Calculated properties

- SiSn [F-43m]: PET-OMat-S (machine-learned potential) E − E(P-3m1) -99.40 meV/atom